With rev-vdW-DF2, we obtain for LaPdSiGe (Amm2) (remark: doubtful: it includes the strain energy of another functional's geometry) an energy of mixing ΔE<sub>mix</sub> (reference states: LaPdGe<sub>2</sub> and LaPdSi<sub>2</sub>, both in space group Cmcm) of 13.41 meV per atom.
Calculations on La<sub>2</sub>Pd<sub>2</sub>Si<sub>3</sub>Ge (Amm2) with r2SCAN+SOC (remark: doubtful: it includes the strain energy of another functional's geometry) yield an energy of mixing ΔE<sub>mix</sub> (reference states: LaPdGe<sub>2</sub> and LaPdSi<sub>2</sub>, both in space group Cmcm) of -11.17 meV per atom.